Q: What does r²SCAN give for strontium gallate (SrGa₂O₄) in Pnma?
A: The saturation drift velocity v_s in the textbook approximation is 1.66 10⁵ m/s.